Simulation summary

compound; case; method; remark; log10 of the upper-bound first-order rate constant (s⁻¹) in the high-pressure limit at 200 °C; log10 of the upper-bound first-order rate constant (s⁻¹) in the high-pressure limit at 300 °C; log10 of the upper-bound first-order rate constant (s⁻¹) in the high-pressure limit at 400 °C
gas-phase reaction Ir(iPr-amd)(CO)2 → Ir(CO)2 + iPr-amd; iPr-amd: N,N'-diisopropylacetamidinato; a collision-limit estimate on PBE0-D3(BJ); "not checked against measurements; spin-orbit coupling is treated only roughly"; -27.6; -19.4; -13.5
gas-phase reaction Ti(CH2SiMe3)(NMe2)3 → Ti(NMe2)3 + CH2SiMe3; -; a collision-limit estimate on PBE0-D3(BJ); not checked against measurements; -9.3; -4.1; -0.4
gas-phase reaction Zr(CF3)Cl3 → ZrCl3 + CF3; -; a collision-limit estimate on r²SCAN-D4//PBE0-D3(BJ); not checked against measurements; -9.5; -4.5; -1.1
gas-phase reaction InH2(SiMe3) → InH2 + SiMe3; -; a collision-limit estimate on r²SCAN-D4//PBE0-D3(BJ); not checked against measurements; -9.1; -4.5; -1.3
the gas-phase reaction Sc(iBu)3 → Sc(iBu)2 + iBu; -; a collision-limit estimate on PBE0-D3(BJ); not checked against measurements; -10.9; -5.4; -1.5
gas-phase reaction Li(OEt) → Li + OEt; -; a collision-limit estimate on CCSD(T)//PBE0-D3(BJ); not checked against measurements; -25.2; -17.9; -12.8
gas-phase reaction Si(OH)(OMe)3 → Si(OMe)3 + OH; -; a collision-limit estimate on ωB97M-V//PBE0-D3(BJ); not checked against measurements; -45.7; -34.6; -26.8
gas-phase reaction [AlH2(OH)]2 → 2 AlH2(OH); -; a collision-limit estimate on ωB97M(2)//PBE0-D3(BJ); not checked against measurements; -6.0; -1.7; 1.3